When Imma Zn2SnO4(010) [spinel (110)] on P3121 Te(10-10) is calculated with r2SCAN+rVV10 with HSE06 band edges, the valence band offset of Zn2SnO4 with respect to Te is -2.37 eV and the conduction band offset of Zn2SnO4 with respect to Te is 0.0339 eV.

When Fm-3m BaF2(110) on Cmcm BaZnOS(110) is calculated with r2SCAN+rVV10 with HSE06 band edges, the valence band offset of BaF2 with respect to BaZnOS is -4.27 eV and the conduction band offset of BaF2 with respect to BaZnOS is 1.19 eV.

We ran r2SCAN+rVV10 on cubic MgAg(110)/hexagonal GaN(11-20) and found that its shortest interatomic distance across the interface is 2.00 angstrom and its dipole potential step across the interface is -0.885 eV.

When the In2Se3-oct/PdS2 vdW heterojunction is calculated with r2SCAN+rVV10, the interface binding energy is 14.2 meV/Å², the interlayer distance d is 3.24 angstrom and the interlayer dipole step is 0.104 eV.

When the cubic NbN(100)/cubic MgO(100) contact, fit 2 is calculated with r2SCAN+rVV10 with HSE06 band edges (remark: this method failed a lab check: a barrier's change between two metals on one substrate), the E_c − E_F at the interface is 2.01 eV and the E_F − E_v at the interface is 4.68 eV.

We ran r2SCAN+rVV10 on tetragonal KAlF4(001)/rhombohedral BaSnF6(10-10) and found that its ideal work of separation is 0.152 J/m^2, its shortest interatomic distance across the interface is 2.66 angstrom and its dipole potential step across the interface is -0.0163 eV.

When Pt2Ge on a ZnS(001) substrate is calculated with r2SCAN with HSE06 band edges (remark: this method failed a lab check: a barrier's change between two contacts on one III–V crystal; this method failed a lab check: a barrier's change between two nitrides or other such compounds on Si or Ge), the E_c − E_F at the interface is 1.77 eV and the E_F − E_v at the interface is 1.59 eV.

When SrTaN2 (space group R-3m) is calculated with DFT-r2SCAN, the B_0 is 197 GPa.

When Nb3N2 (space group Immm) is calculated with r2SCAN+rVV10, the magnetization M is 0.0 Bohr magnetons per atom.

When the In0.375Al0.5Ga0.125N–AlN heterointerface (substrate: GaN(0001)) is calculated with HSE06 + SOC, the conduction band offset of AlN with respect to In0.375Al0.5Ga0.125N is 1.90 eV and the theoretical E_g(AlN) is 5.08 eV.

We ran DFT-HSE06 on Al2WO6 (space group P4_2/mnm) and found that its theoretical direct band gap is 3.05 eV.

We ran r2SCAN+rVV10 on the Au(111)–HfN(110) (rock salt structure) interface and found that its ideal work of separation is 3.16 J/m^2, its interfacial work of adhesion (bounded above by 2γ of the metal) is 2.45 J/m^2, its Young–Dupré contact angle is 0 deg and its equilibrium interfacial distance d_0 is 2.32 angstrom.